Formula; Case; Functional; Remark; Core-level Al 2p3/2 binding energy (from the vacuum level of the adsorbate-free surface, calibrated to one measured line) [eV]
clean (0001) face of Al2O3 in the alpha phase; "surface Al atom (bonded to 3 O, and to O of the adsorbate; 0.3 Å above the adsorbate-free surface's top heavy atom; one of 3 alike) beside intact adsorbed Ti(OiPr)4, coverage = 0.73/nm2"; HSE06 ΔSCF on r2SCAN+rVV10 geometries; "its lab check passed, but had no case like this; its calibration, in a metal, may not carry over"; 78.36